one Li atom on free-standing graphene with a trivacancy, at its final position after adsorption | r2SCAN+rVV10 | QB(Li): 0.90 e | Hirshfeld spin moment of Li: 0.00 μB | total magnetisation: 0 μB | nearest-neighbor Li–C distance: 2.01 angstrom
interstitial Li in a-SiCN:H with 21 at.% H, +1 charge state, average over supercells | r2SCAN (remark: the glass is a bond-switching model; the guest binds to a flaw of the glass in some cells) | Bader atomic charge of Li at the migration starting point: 0.89 e | total magnetisation at the starting point of the migration path: 0 μB | first-neighbor distance of Li at the starting point of the migration path: 1.94 angstrom | E_strain(IS) of the amorphous host, migration: -0.04 eV
excess Li atom in non-crystalline Ta4N5, relaxation started from the biggest holes in the network, averaged over sites | r2SCAN (remark: a learned potential made the glass) | electrons lost by Li at the lowest-barrier hop's transition state (Bader analysis): 0.86 e | volume of the Bader basin of Li at the easiest hop's saddle: 2.9 Å³ | Li magnetic moment at the saddle point of the easiest hop: 0.0 μB | closest-atom distance from Li at the transition state of the lowest-barrier diffusion hop: 1.92 angstrom
one Li atom on free-standing monolayer 1H-MoS2 with one S vacancy in the upper face, at 2% biaxial tension, where it lands from below | r2SCAN+rVV10 | QB(Li): 0.91 e | Hirshfeld spin moment of Li: 0.00 μB | total magnetisation: 1 μB | nearest-neighbor Li–S distance: 2.38 angstrom | nearest-neighbor Li–Mo distance: 2.96 angstrom
excess Li atom in non-crystalline TaN, relaxation started from the biggest holes in the network, averaged over sites | r2SCAN (remark: a learned potential made the glass) | electrons lost by Li at the lowest-barrier hop's transition state (Bader analysis): 0.85 e | volume of the Bader basin of Li at the easiest hop's saddle: 2.9 Å³ | Li magnetic moment at the saddle point of the easiest hop: 0.0 μB | closest-atom distance from Li at the transition state of the lowest-barrier diffusion hop: 1.88 angstrom
excess Li atom in non-crystalline Ta50Si20N30, relaxation started from the biggest holes in the network, averaged over sites | r2SCAN (remark: a learned potential made the glass) | electrons lost by Li at the lowest-barrier hop's transition state (Bader analysis): 0.81 e | volume of the Bader basin of Li at the easiest hop's saddle: 2.7 Å³ | Li magnetic moment at the saddle point of the easiest hop: 0.0 μB | closest-atom distance from Li at the transition state of the lowest-barrier diffusion hop: 1.89 angstrom
added Li atom in a-SiBCN (8% H), charge state +1, averaged over the lowest-energy site in each cell | r2SCAN (remark: the glass is a bond-switching model; the guest binds to a flaw of the glass in some cells) | QB(Li): 0.91 e | total magnetisation: 0 μB
excess Li atom in non-crystalline InGaZnO4, +1 charge state, average over supercells | r2SCAN (remark: a learned potential made the glass) | Bader atomic charge of Li at the migration starting point: 0.90 e | total magnetisation at the starting point of the migration path: 0 μB | first-neighbor distance of Li at the starting point of the migration path: 1.89 angstrom | E_strain(IS) of the amorphous host, migration: 0.78 eV
TiTaN2 (space group I41/amd), Li on Ta's site, an ordered alloy | r2SCAN | net Bader charge of lithium: 0.89 e | atomic magnetic moment of lithium: 0.0 μB | relaxation volume ΔV_rel: -2.3 Å³ | shortest Li-N interatomic distance: 2.15 angstrom
one Li atom on free-standing monolayer 1H-WSe2 with a vacancy of one W and all its six Se neighbours, where it lands | r2SCAN+rVV10 | QB(Li): 0.90 e | Hirshfeld spin moment of Li: 0.00 μB | total magnetisation: 1 μB | nearest-neighbor Li–W distance: 3.31 angstrom
hexagonal AlN (aluminum nitride) (space group P63mc, #186), (10-10) cleavage through a layer of interstitial Li, wurtzite-type, Li sheet concentration 1.62 nm⁻², i.e. 1 per 4 (1×1) cells of the plane, no net charge, interplanar gap of 1.79 Å at the cut, each half ending in Al and N, Li inside the crystal prior to cleavage | r2SCAN | net Bader charge of lithium: 0.83 e | shortest Li-N interatomic distance: 1.924 angstrom | elongation along the sheet normal: 0.06 angstrom
tetragonal MoSi2 (molybdenum disilicide) (space group I4/mmm, #139), lithium diffusion by exchange with a vacancy, occupying the Si lattice site, associated with a missing Si atom | r2SCAN | Q_Bader(Li), lowest-energy state: 0.84 e | local magnetic moment on Li in the most stable configuration: 0.0 μB | relaxation volume in the lowest-energy state: -0.4 Å³ | shortest Li-Si distance in the lowest-energy state: 2.52 angstrom | shortest Li-Mo distance in the lowest-energy state: 2.56 angstrom
monoclinic InGaZnO4 (IGZO) (space group P2/m, #10), complex formed by a substitutional lithium impurity at the zinc site and a substitutional tungsten impurity at the indium site, Ga and Zn ordered in rows, charge +2, on the In site with 6 O at 2.15 to 2.21 Å, atom: Li with 5 O at 1.95 to 2.22 Å, part of the defect | r2SCAN | QTAIM atomic charge of Li in the ground state: 0.87 e
hexagonal Co (cobalt) (space group P63/mmc, #194), cleavage along a (0001) plane doped with Li at Co sites, 4.78 Li atoms/nm² (1 per 4 primitive in-plane cells), charge-neutral supercell, cleavage plane between atomic layers 1.98 Å apart, Li in the crystal prior to cleavage | PBEsol | net Bader charge of lithium: 0.80 e | shortest Li-Co interatomic distance: 2.459 angstrom | atomic magnetic moment of lithium: 0.02 μB | elongation along the sheet normal: 0.03 angstrom
excess Li atom in non-crystalline Zr2Al2O7, 0 charge state, average over supercells | r2SCAN (remark: a learned potential made the glass; charge or spin leaves the guest in some cells) | Bader charge of lithium (Li) at the saddle point of the diffusion hop: 0.88 e | M_tot (migration transition state): 1 μB | Li nearest-neighbor distance at the top of the migration barrier: 1.81 angstrom | transition-state strain energy of the glass matrix for migration: 2.55 eV
single Li atom on freestanding 1H-TaS2 monolayer with an S divacancy formed by removing the top and bottom S atoms of one column, at its final position after adsorption | rev-vdW-DF2 | QB(Li): 0.90 e | Hirshfeld spin moment of Li: 0.03 μB | total magnetisation: 1.45 μB | nearest-neighbor Li–S distance: 2.39 angstrom | nearest-neighbor Li–Ta distance: 3.21 angstrom
one additional Li atom in an amorphous borosilicate network with four B atoms per 15 Si atoms, +1 charge state, average over supercells | r2SCAN (remark: the glass is a bond-switching model) | Bader charge of lithium (Li) at the saddle point of the diffusion hop: 0.92 e | M_tot (migration transition state): 0 μB | Li nearest-neighbor distance at the top of the migration barrier: 1.92 angstrom | transition-state strain energy of the glass matrix for migration: 0.63 eV
excess Li atom in non-crystalline Ga2O3, +1 charge state, average over supercells | r2SCAN (remark: a learned potential made the glass) | Bader atomic charge of Li at the migration starting point: 0.90 e | total magnetisation at the starting point of the migration path: 0 μB | first-neighbor distance of Li at the starting point of the migration path: 1.89 angstrom | E_strain(IS) of the amorphous host, migration: 0.70 eV
wurtzite zinc oxide (space group P63mc, #186), complex formed by a substitutional lithium impurity at the zinc site and a hydrogen interstitial, charge 0, atom: Li with 4 O at 1.87 to 2.28 Å and 3 Zn at 2.61 Å, part of the defect | r2SCAN | QTAIM atomic charge of Li in the ground state: 0.84 e
cubic WN (tungsten mononitride) (space group Pm-3m, #221), substitutional lithium impurity at the tungsten site | r2SCAN | net Bader charge of lithium: 0.86 e | atomic magnetic moment of lithium: 0.0 μB | relaxation volume ΔV_rel: -2.0 Å³ | shortest Li-N interatomic distance: 2.08 angstrom
TiSi2 (space group Fddd), Li migration by the interstitial mechanism, axes a < b < c | r2SCAN | q_Bader(Li) at the transition state: 0.78 e | magnetic moment of Li at the transition state: 0.0 μB | relaxation volume at the saddle point: 15.5 Å³ | shortest Li–Si separation in the transition-state geometry: 2.15 angstrom | shortest Li–Ti separation in the transition-state geometry: 2.47 angstrom
orthorhombic NiSi (nickel monosilicide) (space group Pnma, #62), Li_{i} migration, b is the shortest and c the longest lattice vector | r2SCAN | q_Bader(Li) at the transition state: 0.81 e | magnetic moment of Li at the transition state: 0.0 μB | relaxation volume at the saddle point: 13.6 Å³ | shortest Li–Ni separation in the transition-state geometry: 2.14 angstrom | shortest Li–Si separation in the transition-state geometry: 2.20 angstrom
interstitial Li in a-SiCN:H with 39 at.% H, +1 charge state, average over supercells | r2SCAN (remark: the glass is a bond-switching model) | Bader atomic charge of Li at the migration starting point: 0.90 e | total magnetisation at the starting point of the migration path: 0 μB | first-neighbor distance of Li at the starting point of the migration path: 2.00 angstrom | E_strain(IS) of the amorphous host, migration: 0.48 eV
cubic Ag (silver) (space group Fm-3m, #225), Li substituting for Ag at the unstable stacking fault for 1/6[11-2] slip on (111) | r2SCAN | net atomic charge of Li from Bader analysis, site nearest the fault plane: 0.87 e | nearest-neighbour distance of Li at the site closest to the fault plane: 2.81 angstrom | Q_Bader(Li), far from the fault: 0.87 e | shortest interatomic distance to Li at a site far from the fault: 2.884 angstrom | relaxation volume at a bulk-like site far from the fault plane: -2.4 Å³